Calculations on monoclinic HgCdSTe [Cm] with DFT (PBEsol) (remark: doubtful) yield a shear modulus (VRH average) of 12.71 GPa, a Young's modulus (Voigt–Reuss–Hill average) of 35.00 GPa, a polycrystalline Poisson's ratio ν (Hill average) of 0.377, a polycrystalline longitudinal elastic wave velocity vl of 3.116 km s⁻¹, an aggregate shear-wave velocity VS of 1.383 km s⁻¹ and an elastic-constant Debye temperature TD of 150.3 K.
With PBE+U, we obtain for the neutral O_{i} defect in cubic InMo6As [Pm-3] (32 atoms per supercell) a density of states within about 0.4 eV of the Fermi energy of 0.552 states/eV per atom.
With DFT (PBE), we obtain for cubic K [Im-3m] a density of states within about 0.4 eV of the Fermi energy of 0.794 states/eV per atom.
With r2SCAN meta-GGA, we obtain for a (110) film of SrTe (thickness t ≈ 9 Å) an electron affinity χ of 2.34 eV.